Computed values

With transition-state theory on RPBE with r2SCAN+rVV10's prefactor, we obtain for one adsorbed Ag atom on an Re(0001) substrate (remark: the same calculation in r2SCAN+rVV10 missed its lab check on barriers) a rate per path of hopping in the easiest direction (25 °C) of 4.1e+10 s⁻¹.